First-principles data

Nb2WVO8 [Cmm2]
functional: PET-OMat-S (machine-learned potential)
remark: not the ground state; doubtful: it relaxed to a cell whose proportions differ from the given one's by over 8%; without LO-TO splitting
highest phonon wavenumber at q = 0 (without LO–TO splitting): 749 cm⁻¹

ScInO3 [R-3]
functional: SevenNet-l3i5 (machine-learned potential)
remark: without LO-TO splitting
highest phonon wavenumber at q = 0 (without LO–TO splitting): 591 cm⁻¹

In2Sb2SeTe5 [Cm]
functional: PET-OMat-S (machine-learned potential)
remark: without LO-TO splitting
highest phonon wavenumber at q = 0 (without LO–TO splitting): 179 cm⁻¹

RuNiGe2 [Pmn21]
functional: PET-OMat-S (machine-learned potential)
remark: without LO-TO splitting
highest phonon wavenumber at q = 0 (without LO–TO splitting): 290 cm⁻¹

GaAl4P4As [R3m]
functional: PBEsol
remark: without LO-TO splitting
highest phonon wavenumber at q = 0 (without LO–TO splitting): 466 cm⁻¹

Co2AgCu2 [C2/m]
functional: EAM (force field)
remark: without LO-TO splitting
highest phonon wavenumber at q = 0 (without LO–TO splitting): 232 cm⁻¹

ZnSiN2 [P3m1]
functional: MACE-MPA-0 (machine-learned potential)
remark: without LO-TO splitting
highest phonon wavenumber at q = 0 (without LO–TO splitting): 963 cm⁻¹

Ca2MgPdZn [Imm2]
functional: PET-MAD-S 1.6 (machine-learned potential)
remark: without LO-TO splitting
highest phonon wavenumber at q = 0 (without LO–TO splitting): 243 cm⁻¹

Mo2Co [I4/mcm]
functional: PET-OMat-S (machine-learned potential)
remark: without LO-TO splitting
highest phonon wavenumber at q = 0 (without LO–TO splitting): 341 cm⁻¹

MgCdZn2O4 [P3m1]
functional: SevenNet-l3i5 (machine-learned potential)
remark: without LO-TO splitting
highest phonon wavenumber at q = 0 (without LO–TO splitting): 564 cm⁻¹

MnNiZn2 [P4/mmm]
functional: LDA
remark: without LO-TO splitting
highest phonon wavenumber at q = 0 (without LO–TO splitting): 282 cm⁻¹

BaSeS [Cc]
functional: SevenNet-0+D3(BJ) (machine-learned potential)
remark: without LO-TO splitting
highest phonon wavenumber at q = 0 (without LO–TO splitting): 300 cm⁻¹

ordered Hf0.5Ti0.5S2 [Pc]
functional: MACE-MPA-0 (machine-learned potential)
remark: without LO-TO splitting
highest phonon wavenumber at q = 0 (without LO–TO splitting): 327 cm⁻¹

Ti3Co2NiSi3 [Amm2]
functional: PET-OMat-S (machine-learned potential)
remark: without LO-TO splitting
highest phonon wavenumber at q = 0 (without LO–TO splitting): 425 cm⁻¹

CoNiAl2 [P21]
functional: MACE-MPA-0 (machine-learned potential)
remark: without LO-TO splitting
highest phonon wavenumber at q = 0 (without LO–TO splitting): 364 cm⁻¹

Bi2Sb2SeTe5 [Cm]
functional: SevenNet-l3i5+D3(BJ) (machine-learned potential)
remark: without LO-TO splitting
highest phonon wavenumber at q = 0 (without LO–TO splitting): 165 cm⁻¹

Cd2Zn2SeTe3 [R3m]
functional: Stillinger-Weber (force field)
remark: without LO-TO splitting
highest phonon wavenumber at q = 0 (without LO–TO splitting): 273 cm⁻¹

Zn2SiO4 [Pbam]
functional: PBEsol
remark: without LO-TO splitting
highest phonon wavenumber at q = 0 (without LO–TO splitting): 793 cm⁻¹

Al5PAs3Sb [Cm]
functional: PET-OMAD-S (machine-learned potential)
remark: without LO-TO splitting
highest phonon wavenumber at q = 0 (without LO–TO splitting): 414 cm⁻¹

TaNbAsP [Imm2]
functional: PET-OMat-S (machine-learned potential)
remark: without LO-TO splitting
highest phonon wavenumber at q = 0 (without LO–TO splitting): 367 cm⁻¹

Ga2Al3P4As [Cm]
functional: PBEsol
remark: without LO-TO splitting
highest phonon wavenumber at q = 0 (without LO–TO splitting): 437 cm⁻¹

BiSb3Se4Te2 [Pm]
functional: PET-MAD-S 1.6+D3(BJ) (machine-learned potential)
remark: without LO-TO splitting
highest phonon wavenumber at q = 0 (without LO–TO splitting): 202 cm⁻¹

Ti2TaWN2 [P4mm]
functional: PBEsol
remark: without LO-TO splitting
highest phonon wavenumber at q = 0 (without LO–TO splitting): 592 cm⁻¹

FePd [R-3m]
functional: MACE-MPA-0 (machine-learned potential)
remark: without LO-TO splitting
highest phonon wavenumber at q = 0 (without LO–TO splitting): 225 cm⁻¹

Cu2GaBSe4 [I-4]
functional: PBE+D3(BJ)
remark: without LO-TO splitting
highest phonon wavenumber at q = 0 (without LO–TO splitting): 536 cm⁻¹

Hg5Se2Te3 [R3m]
functional: Stillinger-Weber (force field)
remark: without LO-TO splitting
highest phonon wavenumber at q = 0 (without LO–TO splitting): 205 cm⁻¹

GeSb2S2Te2 [R3m]
functional: optB88-vdW
remark: without LO-TO splitting
highest phonon wavenumber at q = 0 (without LO–TO splitting): 227 cm⁻¹

Co2PtPd [Pmmm]
functional: PET-OMat-S (machine-learned potential)
remark: without LO-TO splitting
highest phonon wavenumber at q = 0 (without LO–TO splitting): 213 cm⁻¹

BiSbBr6 [C2]
functional: vdW-DF-cx
remark: without LO-TO splitting
highest phonon wavenumber at q = 0 (without LO–TO splitting): 185 cm⁻¹

Ga3Al2NP4 [R3m]
functional: PBEsol
remark: without LO-TO splitting
highest phonon wavenumber at q = 0 (without LO–TO splitting): 682 cm⁻¹

Mg3Sn [P63/mmc]
functional: PBE
remark: without LO-TO splitting
highest phonon wavenumber at q = 0 (without LO–TO splitting): 255 cm⁻¹

Li2NbBiO6 [R-3]
functional: r²SCAN
remark: without LO-TO splitting
highest phonon wavenumber at q = 0 (without LO–TO splitting): 773 cm⁻¹